Computed values

| Crystal | Symmetry | Case | Theory | Lowest plasmon excitation energy (polarization-averaged or polarized along the best-conducting direction) [eV] |
|---|---|---|---|---|
| MgTi3N4 | Pm-3m | wavelength: 633, thickness: 10 | PBEsol, for the best-conducting or the mean polarisation | 1.73 |